Relaxed structures from a DFT study of Nb on Si's site at the Si core of the basal 90° Shockley partial in SiC (P63mc)

They can include metastable forms and reference structures, such as a clean host or a free molecule. Learned potentials proposed many of the starting structures, and made any amorphous part.

The defect in the dipole's cell (C448NbSi447, charge -1, net moment 2 μB), relaxed in r2SCAN:
896
Lattice="19.5527 -20.1928 -1.5565 17.7566 20.1928 1.5522 0 0 12.3107" pbc="T T T"
Si 8.976 -2.386 -0.185
C 8.891 -5.505 -0.063
C 17.583 -17.966 -0.013
Si 19.371 -17.342 -0.009
C 19.455 -15.449 -0.01
Si 15.936 -14.8 -0.011
Si 21.243 -14.822 -0.012
C 15.969 -12.908 -0.011
C 21.283 -12.919 -0.014
Si 14.203 -12.28 -0.012
Si 19.511 -12.287 -0.012
Si 24.853 -12.302 -0.022
C 14.203 -10.405 -0.012
C 19.52 -10.395 -0.012
C 24.867 -10.39 -0.017
Si 12.428 -9.795 -0.014
Si 17.741 -9.766 -0.011
Si 23.084 -9.749 -0.013
Si 28.434 -9.75 -0.02
C 12.411 -7.919 -0.019
C 17.718 -7.874 -0.01
C 23.076 -7.84 -0.011
C 28.447 -7.819 -0.014
Si 8.884 -7.355 -0.035
Si 14.17 -7.285 -0.012
Si 19.488 -7.239 -0.01
Si 24.859 -7.182 -0.01
Si 30.249 -7.213 -0.012
C 14.128 -5.408 -0.009
C 19.431 -5.35 -0.008
C 24.823 -5.278 -0.005
C 30.293 -5.317 -0.007
Si 10.645 -4.888 -0.019
Si 5.414 -4.812 -0.022
Si 15.872 -4.749 -0.006
Si 21.197 -4.701 -0.009
Si 32.109 -4.696 -0.006
Si 26.606 -4.568 0.049
C 10.653 -3.057 -0.009
C 5.497 -2.925 -0.019
C 15.769 -2.858 0.001
C 21.074 -2.807 -0.01
C 32.245 -2.796 0.01
Si 13.986 -2.255 0.003
Si 3.798 -2.237 0.01
Si 19.259 -2.196 -0.005
Si 24.621 -2.091 0.034
Si 30.466 -2.139 -0.029
C 13.78 -0.367 0.027
C 19.042 -0.31 -0.001
C 36.022 -0.304 -0.005
C 4.06 -0.344 0.071
Si 5.935 0.245 0.122
Si 11.988 0.229 0.07
C 26.458 -2.673 0.234
Si 27.135 0.544 0.374
Si 9.405 0.205 1.201
C 8.076 -3.028 1.363
Si 25.055 0.545 1.415
C 8.966 2.097 1.412
C 20.235 -17.979 1.533
C 22.12 -15.463 1.529
C 16.806 -15.434 1.527
Si 18.583 -14.809 1.527
Si 23.92 -14.846 1.521
C 13.324 -12.886 1.528
C 18.622 -12.913 1.527
C 23.954 -12.935 1.52
Si 16.855 -12.284 1.527
Si 22.178 -12.291 1.524
C 11.548 -10.414 1.527
C 16.858 -10.4 1.527
C 22.191 -10.391 1.526
C 27.541 -10.403 1.519
Si 9.772 -9.81 1.524
Si 15.083 -9.78 1.527
Si 20.408 -9.76 1.527
Si 25.761 -9.744 1.523
C 9.765 -7.944 1.511
C 15.061 -7.896 1.526
C 20.389 -7.861 1.529
C 25.764 -7.824 1.527
Si 11.529 -7.328 1.526
Si 16.822 -7.258 1.529
Si 22.166 -7.219 1.528
Si 27.552 -7.174 1.53
C 6.261 -5.456 1.515
C 11.509 -5.466 1.529
C 16.768 -5.372 1.532
C 22.112 -5.327 1.531
C 27.563 -5.261 1.544
Si 8.032 -4.877 1.457
Si 13.241 -4.789 1.529
Si 18.523 -4.725 1.532
Si 23.886 -4.661 1.531
Si 29.392 -4.655 1.522
C 2.9 -2.87 1.541
C 13.165 -2.898 1.541
C 18.404 -2.832 1.535
C 23.737 -2.772 1.549
C 29.465 -2.759 1.519
Si 6.378 -2.357 1.526
Si 11.396 -2.311 1.525
Si 16.605 -2.217 1.542
Si 21.919 -2.17 1.541
Si 33.157 -2.179 1.538
C 21.667 -0.287 1.539
C 33.376 -0.283 1.505
Si 19.878 0.33 1.545
Si 35.17 0.335 1.526
Si 29.924 0.381 1.52
C 14.376 2.178 1.55
C 19.712 2.224 1.545
Si 5.183 2.8 1.544
Si 10.75 2.759 1.514
Si 16.148 2.822 1.546
Si 21.457 2.869 1.544
Si 31.854 2.885 1.544
C 5.249 4.701 1.535
C 10.686 4.661 1.53
C 16.063 4.713 1.543
C 21.388 4.755 1.548
C 31.919 4.775 1.543
Si 7.056 5.313 1.507
Si 12.467 5.317 1.539
Si 17.834 5.356 1.543
Si 28.421 5.452 1.548
C 7.077 7.234 1.525
C 12.443 7.227 1.54
C 17.796 7.251 1.543
C 23.115 7.288 1.55
C 28.424 7.319 1.543
Si 10.653 7.858 1.536
Si 16.012 7.87 1.543
Si 21.339 7.889 1.546
Si 26.649 7.912 1.549
C 10.659 9.774 1.54
C 16.009 9.763 1.543
C 21.329 9.767 1.543
C 26.644 9.775 1.539
Si 14.232 10.401 1.543
Si 19.559 10.397 1.543
Si 24.868 10.382 1.54
C 14.259 12.305 1.546
C 19.576 12.287 1.544
C 24.868 12.251 1.535
Si 16.046 12.929 1.546
Si 21.351 12.899 1.542
C 16.109 14.822 1.549
C 21.395 14.781 1.542
Si 17.902 15.45 1.549
Si 27.648 -2.082 1.626
C 11.153 -0.421 1.591
C 1.353 -0.316 1.551
C 16.383 -0.331 1.559
Si 3.157 0.304 1.567
Si 14.565 0.285 1.583
C 3.356 2.196 1.551
C 30.08 2.28 1.559
C 24.895 2.4 1.555
Si 26.652 2.993 1.607
C 26.657 4.852 1.578
Si 23.14 5.409 1.555
C 18.023 17.346 1.556
Si 16.275 17.993 1.554
C 28.149 -0.232 1.738
C 6.749 -0.521 1.758
C 8.28 -0.526 2.472
Si 8.811 -2.357 2.906
Si 8.884 -7.342 3.046
C 8.88 -5.481 3.02
Si 10.619 -4.833 3.049
Si 24.672 -2.116 3.045
C 30.823 -0.252 3.016
C 24.392 -0.232 3.01
Si 7.941 2.722 2.971
C 7.953 4.644 3.025
C 17.577 -17.965 3.066
Si 19.367 -17.341 3.069
C 19.452 -15.448 3.067
Si 15.947 -14.786 3.067
Si 21.24 -14.82 3.066
C 15.975 -12.9 3.067
C 21.282 -12.918 3.064
Si 14.206 -12.282 3.069
Si 19.51 -12.287 3.066
Si 24.855 -12.305 3.056
C 14.205 -10.408 3.067
C 19.519 -10.396 3.067
C 24.867 -10.394 3.062
Si 12.431 -9.799 3.065
Si 17.74 -9.768 3.067
Si 23.085 -9.75 3.064
Si 28.434 -9.755 3.061
C 12.417 -7.929 3.06
C 17.717 -7.875 3.068
C 23.076 -7.84 3.067
C 28.446 -7.829 3.069
Si 14.172 -7.287 3.063
Si 19.487 -7.241 3.068
Si 24.86 -7.189 3.066
Si 30.241 -7.204 3.072
C 14.13 -5.409 3.064
C 19.428 -5.352 3.071
C 24.831 -5.28 3.066
C 30.272 -5.29 3.08
Si 5.415 -4.818 3.064
Si 15.871 -4.748 3.071
Si 21.194 -4.704 3.07
Si 32.098 -4.699 3.072
Si 26.627 -4.611 3.074
C 5.504 -2.94 3.072
C 10.576 -2.938 3.056
C 15.764 -2.854 3.078
C 21.06 -2.814 3.076
C 32.199 -2.805 3.077
C 26.57 -2.685 3.102
Si 3.794 -2.247 3.08
Si 13.976 -2.249 3.085
Si 19.251 -2.198 3.077
Si 30.421 -2.116 3.063
C 13.693 -0.366 3.14
C 3.979 -0.348 3.109
C 19.031 -0.314 3.077
C 36.013 -0.302 3.077
Si 5.769 0.243 3.145
Si 0.511 0.322 3.094
Si 17.237 0.311 3.088
Si 22.541 0.362 3.053
Si 32.566 0.356 3.052
C 6.07 2.134 3.066
C 11.658 2.12 3.085
C 17.061 2.205 3.083
C 22.343 2.251 3.084
C 32.71 2.252 3.078
Si 2.489 2.833 3.092
Si 13.449 2.783 3.089
Si 18.817 2.845 3.081
Si 24.061 2.935 3.105
Si 34.484 2.868 3.077
Si 29.273 2.991 3.093
C 13.374 4.681 3.08
C 18.735 4.732 3.082
C 24.022 4.807 3.105
C 29.297 4.847 3.084
Si 9.757 5.282 3.064
Si 15.154 5.335 3.082
Si 20.495 5.376 3.085
Si 25.777 5.446 3.11
Si 31.067 5.43 3.082
C 9.757 7.21 3.074
C 15.121 7.238 3.081
C 20.46 7.265 3.084
C 25.766 7.314 3.093
Si 7.978 7.87 3.067
Si 13.333 7.86 3.081
Si 18.682 7.879 3.082
Si 23.992 7.905 3.088
Si 29.308 7.914 3.083
C 13.335 9.764 3.082
C 18.673 9.766 3.082
C 23.983 9.772 3.081
Si 11.557 10.417 3.082
Si 16.901 10.399 3.082
Si 22.212 10.391 3.081
C 11.579 12.333 3.088
C 16.925 12.296 3.084
C 22.22 12.271 3.08
Si 13.375 12.947 3.085
Si 18.704 12.918 3.084
Si 23.993 12.868 3.073
C 13.433 14.843 3.09
C 18.763 14.807 3.086
Si 20.546 15.428 3.084
Si 15.238 15.465 3.09
C 15.364 17.362 3.098
Si 18.924 17.98 3.095
Si 11.818 0.22 3.187
C 27.52 2.381 3.153
Si 27.871 0.567 3.443
Si 8.341 0.215 4.293
C 8.062 -3.007 4.496
Si 29.969 0.533 4.475
C 8.795 2.083 4.502
C 20.234 -17.977 4.607
Si 22.038 -17.357 4.61
C 22.12 -15.462 4.603
C 16.803 -15.437 4.607
Si 18.582 -14.811 4.607
Si 23.919 -14.845 4.596
C 13.321 -12.894 4.608
C 18.622 -12.914 4.606
C 23.953 -12.935 4.596
Si 16.855 -12.284 4.607
Si 22.178 -12.291 4.601
C 11.549 -10.414 4.604
C 16.858 -10.4 4.607
C 22.191 -10.391 4.603
C 27.539 -10.407 4.597
Si 9.773 -9.811 4.599
Si 15.082 -9.778 4.605
Si 20.408 -9.759 4.605
Si 25.761 -9.747 4.601
C 9.766 -7.947 4.584
C 15.06 -7.894 4.604
C 20.391 -7.859 4.606
C 25.762 -7.825 4.606
Si 11.528 -7.325 4.59
Si 16.821 -7.258 4.606
Si 22.169 -7.218 4.606
Si 27.549 -7.174 4.609
C 6.261 -5.462 4.597
C 11.507 -5.46 4.582
C 16.766 -5.373 4.609
C 22.121 -5.322 4.608
C 27.54 -5.246 4.62
Si 8.024 -4.869 4.556
Si 13.247 -4.8 4.604
Si 18.52 -4.726 4.61
Si 23.901 -4.662 4.605
Si 29.346 -4.605 4.605
C 2.905 -2.865 4.621
C 13.18 -2.919 4.613
C 18.397 -2.834 4.614
C 23.797 -2.761 4.6
C 29.348 -2.633 4.601
Si 11.415 -2.365 4.626
Si 6.382 -2.298 4.608
Si 16.603 -2.218 4.617
Si 21.938 -2.171 4.604
Si 33.139 -2.178 4.607
C 1.37 -0.316 4.641
C 16.395 -0.331 4.625
C 21.679 -0.29 4.584
C 33.368 -0.285 4.607
Si 14.589 0.286 4.641
Si 19.881 0.329 4.604
Si 35.164 0.335 4.617
Si 25.111 0.39 4.604
C 3.37 2.191 4.634
C 14.391 2.18 4.623
C 19.71 2.222 4.618
C 24.949 2.29 4.635
C 30.138 2.386 4.624
Si 10.681 2.686 4.598
Si 5.203 2.785 4.627
Si 16.155 2.825 4.621
Si 21.455 2.867 4.62
Si 31.888 2.93 4.619
C 10.653 4.621 4.609
C 5.256 4.691 4.614
C 16.067 4.714 4.62
C 21.386 4.754 4.623
C 31.939 4.805 4.62
Si 7.063 5.299 4.587
Si 12.45 5.296 4.616
Si 17.836 5.357 4.621
Si 23.135 5.419 4.63
Si 28.422 5.442 4.633
C 7.08 7.226 4.602
C 12.435 7.215 4.617
C 17.798 7.252 4.621
C 23.111 7.294 4.626
C 28.424 7.313 4.624
Si 10.652 7.856 4.613
Si 16.013 7.87 4.62
Si 21.337 7.892 4.623
Si 26.649 7.912 4.628
C 10.658 9.771 4.617
C 16.01 9.763 4.62
C 21.328 9.769 4.62
C 26.644 9.774 4.617
Si 14.233 10.402 4.62
Si 19.559 10.397 4.621
Si 24.869 10.384 4.618
C 14.26 12.306 4.623
C 19.576 12.286 4.621
C 24.869 12.255 4.612
Si 16.048 12.928 4.623
Si 21.35 12.898 4.62
C 16.11 14.821 4.627
C 21.396 14.779 4.621
Si 17.903 15.451 4.627
C 18.023 17.349 4.635
Si 16.274 17.993 4.633
Si 27.379 -2.058 4.669
C 6.597 -0.401 4.687
Si 3.185 0.3 4.667
Si 26.662 2.973 4.68
C 26.657 4.836 4.651
C 11.023 -0.535 4.836
C 26.887 -0.224 4.8
C 9.482 -0.554 5.513
Si 8.976 -2.386 5.971
C 17.582 -17.966 6.142
Si 19.371 -17.342 6.146
C 19.455 -15.449 6.145
Si 15.935 -14.8 6.145
Si 21.243 -14.822 6.144
C 15.968 -12.908 6.144
C 21.283 -12.919 6.142
Si 14.203 -12.281 6.145
Si 19.511 -12.288 6.143
Si 24.853 -12.304 6.135
C 14.203 -10.406 6.144
C 19.52 -10.396 6.144
C 24.866 -10.394 6.14
Si 12.428 -9.795 6.142
Si 17.741 -9.767 6.144
Si 23.084 -9.751 6.142
Si 28.435 -9.758 6.137
C 12.411 -7.92 6.137
C 17.718 -7.874 6.145
C 23.075 -7.841 6.145
C 28.448 -7.834 6.142
Si 8.884 -7.355 6.121
Si 14.17 -7.286 6.144
Si 19.487 -7.24 6.146
Si 24.859 -7.19 6.146
Si 30.241 -7.207 6.134
C 8.892 -5.505 6.093
C 14.127 -5.408 6.147
C 19.43 -5.351 6.147
C 30.272 -5.293 6.13
Si 10.645 -4.888 6.136
Si 5.414 -4.812 6.134
Si 15.871 -4.75 6.149
Si 21.195 -4.703 6.146
Si 32.093 -4.693 6.14
C 10.653 -3.057 6.146
C 5.498 -2.926 6.136
C 21.066 -2.809 6.141
C 32.182 -2.788 6.135
Si 19.254 -2.197 6.148
Si 30.385 -2.114 6.127
C 24.225 -0.256 6.107
C 36.022 -0.304 6.148
C 30.647 -0.221 6.083
Si 22.48 0.352 6.132
Si 32.498 0.365 6.126
C 11.685 2.121 6.141
Si 7.952 2.726 6.09
C 7.957 4.647 6.125
Si 9.758 5.285 6.143
Si 7.978 7.868 6.145
C 24.828 -5.28 6.151
Si 26.624 -4.615 6.177
C 15.767 -2.858 6.157
C 26.564 -2.688 6.215
Si 13.985 -2.255 6.159
Si 3.799 -2.237 6.166
Si 24.633 -2.114 6.167
C 13.779 -0.367 6.183
C 4.061 -0.344 6.226
C 19.041 -0.311 6.153
Si 11.988 0.229 6.226
Si 0.506 0.323 6.167
Si 17.232 0.311 6.166
C 6.1 2.143 6.183
C 17.059 2.204 6.163
C 22.336 2.25 6.154
C 32.698 2.253 6.157
C 27.506 2.357 6.231
Si 13.461 2.795 6.153
Si 18.817 2.842 6.159
Si 24.059 2.936 6.158
Si 29.263 2.938 6.18
Si 34.479 2.864 6.159
C 13.379 4.688 6.155
C 18.735 4.73 6.16
C 24.021 4.807 6.16
C 29.29 4.815 6.171
Si 15.157 5.338 6.157
Si 20.495 5.374 6.161
Si 25.778 5.441 6.184
Si 31.059 5.418 6.161
C 9.758 7.211 6.151
C 15.123 7.239 6.158
C 20.46 7.264 6.161
C 25.766 7.31 6.169
Si 13.334 7.859 6.155
Si 18.682 7.878 6.16
Si 23.992 7.904 6.164
Si 29.308 7.914 6.161
C 13.336 9.762 6.156
C 18.674 9.765 6.16
C 23.984 9.772 6.158
Si 11.557 10.414 6.156
Si 16.901 10.398 6.16
Si 22.212 10.391 6.159
C 11.581 12.329 6.159
C 16.926 12.295 6.161
C 22.22 12.27 6.158
Si 13.376 12.946 6.161
Si 18.706 12.918 6.161
Si 23.994 12.865 6.153
C 13.43 14.844 6.164
C 18.765 14.808 6.163
Si 20.548 15.43 6.163
Si 15.236 15.464 6.164
C 15.351 17.362 6.168
Si 18.929 17.98 6.174
Si 5.935 0.245 6.277
Si 27.162 0.539 6.533
Si 9.405 0.205 7.357
C 8.076 -3.028 7.518
Si 8.032 -4.878 7.613
Si 25.065 0.54 7.569
C 8.966 2.096 7.568
C 20.235 -17.979 7.688
C 22.12 -15.464 7.684
C 16.805 -15.435 7.683
Si 18.582 -14.81 7.683
Si 23.92 -14.847 7.677
C 13.323 -12.89 7.684
C 18.622 -12.913 7.682
C 23.954 -12.935 7.676
Si 16.854 -12.285 7.682
Si 22.178 -12.292 7.68
C 11.548 -10.415 7.682
C 16.858 -10.401 7.682
C 22.19 -10.392 7.681
C 27.541 -10.404 7.677
Si 9.772 -9.811 7.68
Si 15.083 -9.78 7.683
Si 20.407 -9.76 7.683
Si 25.761 -9.747 7.679
C 9.765 -7.945 7.667
C 15.061 -7.896 7.681
C 20.389 -7.861 7.684
C 25.763 -7.828 7.683
Si 11.529 -7.328 7.681
Si 16.822 -7.258 7.684
Si 22.165 -7.221 7.685
Si 27.554 -7.183 7.684
C 6.261 -5.456 7.671
C 11.509 -5.466 7.684
C 16.768 -5.372 7.687
C 22.111 -5.329 7.685
C 27.565 -5.275 7.689
Si 13.241 -4.789 7.685
Si 18.523 -4.725 7.687
Si 23.885 -4.666 7.688
Si 29.395 -4.662 7.688
C 2.9 -2.87 7.696
C 13.165 -2.898 7.697
C 18.404 -2.832 7.69
C 23.738 -2.775 7.678
C 29.471 -2.767 7.69
Si 6.378 -2.357 7.681
Si 11.396 -2.311 7.681
Si 16.605 -2.217 7.697
Si 21.92 -2.172 7.682
Si 33.158 -2.179 7.668
Si 27.656 -2.096 7.725
C 11.153 -0.421 7.747
C 1.353 -0.316 7.705
C 16.383 -0.331 7.714
C 21.673 -0.289 7.684
C 33.373 -0.283 7.655
Si 3.157 0.304 7.722
Si 14.565 0.284 7.738
Si 19.881 0.33 7.695
Si 35.168 0.335 7.679
Si 29.919 0.38 7.688
C 3.356 2.196 7.706
C 14.376 2.178 7.705
C 19.714 2.223 7.697
C 30.079 2.278 7.717
C 24.899 2.394 7.711
Si 5.183 2.8 7.699
Si 10.75 2.759 7.67
Si 16.148 2.822 7.701
Si 21.459 2.868 7.696
Si 31.852 2.885 7.702
C 5.249 4.7 7.69
C 10.686 4.661 7.685
C 16.063 4.712 7.698
C 21.388 4.754 7.7
C 26.659 4.846 7.731
C 31.918 4.774 7.7
Si 7.056 5.312 7.663
Si 12.467 5.316 7.694
Si 17.834 5.356 7.698
Si 23.141 5.408 7.706
Si 28.422 5.449 7.708
C 7.077 7.233 7.681
C 12.443 7.225 7.695
C 17.796 7.251 7.698
C 23.115 7.287 7.702
C 28.424 7.317 7.7
Si 10.654 7.855 7.691
Si 16.013 7.869 7.698
Si 21.34 7.889 7.7
Si 26.649 7.912 7.705
C 10.659 9.769 7.694
C 16.01 9.763 7.698
C 21.329 9.767 7.698
C 26.644 9.775 7.694
Si 14.233 10.4 7.697
Si 19.56 10.396 7.698
Si 24.868 10.382 7.696
C 14.261 12.303 7.697
C 19.577 12.287 7.699
C 24.868 12.25 7.691
Si 16.048 12.927 7.699
Si 21.351 12.899 7.697
C 16.111 14.82 7.7
C 21.396 14.781 7.698
Si 17.903 15.449 7.702
C 18.025 17.345 7.706
Si 16.277 17.993 7.701
Si 26.656 2.986 7.766
C 6.748 -0.521 7.913
C 28.149 -0.246 7.889
C 8.28 -0.526 8.627
C 26.468 -2.727 9.067
Si 8.811 -2.357 9.061
Si 7.941 2.722 9.127
C 17.578 -17.966 9.221
Si 19.367 -17.342 9.225
C 19.453 -15.448 9.222
Si 15.944 -14.789 9.223
Si 21.24 -14.821 9.221
C 15.974 -12.902 9.223
C 21.282 -12.919 9.219
Si 14.205 -12.283 9.224
Si 19.51 -12.288 9.221
Si 24.855 -12.304 9.213
C 14.205 -10.408 9.222
C 19.519 -10.396 9.222
C 24.868 -10.392 9.219
Si 12.431 -9.799 9.22
Si 17.74 -9.768 9.222
Si 23.084 -9.752 9.221
Si 28.434 -9.751 9.219
C 12.417 -7.929 9.215
C 17.717 -7.875 9.223
C 23.074 -7.844 9.223
C 28.448 -7.821 9.227
Si 8.884 -7.342 9.201
Si 14.172 -7.286 9.219
Si 19.487 -7.24 9.224
Si 24.856 -7.192 9.222
Si 30.25 -7.215 9.22
C 8.88 -5.481 9.175
C 14.131 -5.409 9.22
C 19.429 -5.351 9.226
C 24.817 -5.293 9.223
C 30.297 -5.321 9.218
Si 5.414 -4.818 9.22
Si 10.619 -4.833 9.205
Si 15.872 -4.747 9.226
Si 21.195 -4.704 9.225
Si 32.116 -4.705 9.217
Si 26.601 -4.604 9.192
C 5.503 -2.94 9.228
C 10.576 -2.938 9.211
C 15.765 -2.854 9.234
C 21.068 -2.812 9.226
C 32.266 -2.815 9.201
Si 3.793 -2.247 9.235
Si 13.977 -2.249 9.241
Si 19.257 -2.198 9.23
Si 24.658 -2.107 9.18
Si 30.505 -2.143 9.215
C 19.033 -0.313 9.228
C 30.828 -0.264 9.172
C 36.012 -0.303 9.229
C 24.375 -0.222 9.158
Si 0.51 0.321 9.248
Si 17.239 0.311 9.241
Si 22.535 0.365 9.203
Si 32.566 0.353 9.208
C 6.069 2.133 9.222
C 11.658 2.12 9.241
C 17.062 2.205 9.237
C 32.71 2.249 9.233
C 22.337 2.254 9.237
Si 2.489 2.833 9.248
Si 13.449 2.783 9.245
Si 18.817 2.845 9.235
Si 34.483 2.866 9.233
C 7.953 4.644 9.181
C 13.374 4.681 9.235
C 18.735 4.732 9.236
C 29.295 4.837 9.241
Si 9.757 5.282 9.219
Si 15.155 5.335 9.237
Si 20.496 5.376 9.238
Si 31.063 5.425 9.239
C 9.757 7.21 9.229
C 15.122 7.238 9.237
C 20.46 7.265 9.238
C 25.767 7.311 9.248
Si 7.978 7.869 9.224
Si 13.333 7.86 9.236
Si 18.682 7.879 9.237
Si 23.992 7.904 9.242
Si 29.308 7.912 9.239
C 13.336 9.763 9.236
C 18.674 9.766 9.237
C 23.984 9.771 9.236
Si 11.557 10.416 9.232
Si 16.901 10.398 9.237
Si 22.212 10.391 9.236
C 11.58 12.331 9.231
C 16.925 12.296 9.238
C 22.22 12.271 9.235
Si 13.376 12.946 9.233
Si 18.704 12.918 9.238
Si 23.993 12.868 9.229
C 13.433 14.842 9.23
C 18.763 14.807 9.24
Si 20.546 15.428 9.239
Si 15.239 15.465 9.236
C 15.365 17.362 9.232
Si 18.924 17.98 9.248
C 13.694 -0.366 9.295
C 3.978 -0.348 9.265
Si 5.769 0.243 9.301
Si 11.818 0.22 9.342
C 27.516 2.362 9.304
Si 24.054 2.941 9.258
Si 29.264 2.975 9.255
C 24.02 4.812 9.254
Si 25.777 5.442 9.265
Si 27.838 0.516 9.637
Si 8.341 0.215 10.448
Si 29.947 0.491 10.635
C 9.766 -7.947 10.74
Si 11.528 -7.325 10.745
C 11.507 -5.46 10.737
Si 8.024 -4.869 10.711
C 8.061 -3.007 10.651
C 29.665 -2.766 10.745
C 21.674 -0.286 10.738
C 8.795 2.083 10.658
Si 7.063 5.299 10.742
C 20.234 -17.977 10.762
Si 22.038 -17.357 10.766
C 22.12 -15.462 10.758
C 16.803 -15.438 10.762
Si 18.582 -14.811 10.762
Si 23.919 -14.845 10.751
C 13.321 -12.895 10.763
C 18.622 -12.914 10.761
C 23.953 -12.934 10.751
Si 16.854 -12.285 10.762
Si 22.178 -12.291 10.757
C 11.549 -10.414 10.759
C 16.858 -10.4 10.762
C 22.19 -10.392 10.759
C 27.54 -10.404 10.753
Si 9.773 -9.812 10.754
Si 15.083 -9.778 10.76
Si 20.408 -9.758 10.761
Si 25.765 -9.739 10.757
C 15.06 -7.893 10.759
C 20.391 -7.858 10.762
C 25.768 -7.812 10.761
Si 16.822 -7.257 10.762
Si 22.169 -7.216 10.762
Si 27.553 -7.14 10.764
C 6.261 -5.462 10.752
C 16.768 -5.372 10.764
C 22.12 -5.32 10.763
C 27.552 -5.172 10.771
Si 13.247 -4.8 10.759
Si 18.522 -4.725 10.765
Si 23.902 -4.656 10.762
Si 29.432 -4.623 10.759
C 2.902 -2.865 10.776
C 13.18 -2.919 10.768
C 18.403 -2.833 10.769
C 23.8 -2.753 10.756
Si 11.415 -2.365 10.781
Si 6.381 -2.298 10.764
Si 16.607 -2.217 10.773
Si 21.944 -2.167 10.76
Nb 27.55 -2.194 10.798
Si 33.161 -2.184 10.762
C 6.596 -0.401 10.843
C 1.368 -0.316 10.796
C 16.397 -0.331 10.779
C 33.374 -0.288 10.762
Si 3.184 0.3 10.822
Si 14.59 0.287 10.796
Si 19.88 0.33 10.758
Si 35.166 0.334 10.772
Si 25.067 0.419 10.768
C 3.37 2.191 10.789
C 14.392 2.18 10.778
C 19.707 2.223 10.773
C 24.922 2.315 10.791
C 30.131 2.361 10.782
Si 10.681 2.686 10.754
Si 5.203 2.785 10.782
Si 16.156 2.825 10.776
Si 21.45 2.87 10.774
Si 31.88 2.919 10.775
Si 26.654 2.959 10.832
C 10.653 4.621 10.765
C 5.256 4.691 10.77
C 16.068 4.714 10.775
C 21.385 4.756 10.777
C 26.655 4.829 10.806
C 31.936 4.797 10.775
Si 12.45 5.297 10.771
Si 17.837 5.357 10.776
Si 23.134 5.421 10.784
Si 28.419 5.437 10.788
C 7.08 7.226 10.759
C 12.435 7.216 10.772
C 17.798 7.252 10.776
C 23.111 7.295 10.781
C 28.423 7.31 10.779
Si 10.652 7.858 10.768
Si 16.014 7.87 10.775
Si 21.337 7.892 10.778
Si 26.65 7.91 10.783
C 10.659 9.774 10.771
C 16.01 9.764 10.775
C 21.327 9.769 10.776
C 26.643 9.773 10.772
Si 14.232 10.403 10.774
Si 19.558 10.397 10.776
Si 24.869 10.383 10.773
C 14.259 12.308 10.775
C 19.575 12.287 10.777
C 24.869 12.255 10.767
Si 16.046 12.929 10.776
Si 21.35 12.898 10.775
C 16.108 14.823 10.778
C 21.395 14.779 10.776
Si 17.902 15.451 10.78
C 18.022 17.349 10.786
Si 16.272 17.993 10.781
C 11.023 -0.535 10.991
C 26.785 -0.148 10.984
C 9.482 -0.554 11.668
C 30.664 -0.237 12.242
Si 7.952 2.726 12.245
C 24.192 -0.239 12.276
Si 0.505 0.323 12.323
Si 17.233 0.311 12.322
Si 22.462 0.361 12.294
Si 32.504 0.361 12.281
C 6.1 2.143 12.338
C 11.685 2.121 12.297
C 17.059 2.204 12.319
C 32.7 2.249 12.312
C 22.325 2.257 12.312
Si 13.461 2.795 12.308
Si 18.817 2.842 12.316
Si 24.047 2.946 12.314
Si 29.258 2.935 12.332
Si 34.479 2.863 12.314
C 7.957 4.648 12.28
C 13.379 4.688 12.311
C 18.735 4.731 12.316
C 24.016 4.814 12.319
C 29.29 4.813 12.325
Si 9.758 5.286 12.299
Si 15.158 5.339 12.312
Si 20.496 5.375 12.318
Si 25.777 5.44 12.337
Si 31.058 5.416 12.315
C 9.758 7.213 12.306
C 15.123 7.239 12.313
C 20.461 7.265 12.317
C 25.766 7.31 12.324
Si 7.978 7.87 12.3
Si 13.334 7.859 12.31
Si 18.682 7.879 12.316
Si 23.992 7.903 12.32
Si 29.308 7.914 12.315
C 13.337 9.762 12.312
C 18.673 9.766 12.315
C 23.984 9.771 12.313
Si 11.559 10.414 12.312
Si 16.9 10.399 12.315
Si 22.212 10.39 12.314
C 11.584 12.325 12.316
C 16.924 12.297 12.316
C 22.22 12.27 12.313
Si 13.377 12.946 12.317
Si 18.704 12.919 12.316
Si 23.993 12.865 12.308
C 13.436 14.843 12.32
C 18.762 14.809 12.318
Si 20.546 15.431 12.318
Si 15.24 15.464 12.32
C 15.367 17.361 12.323
Si 18.925 17.98 12.329
C 27.502 2.365 12.396
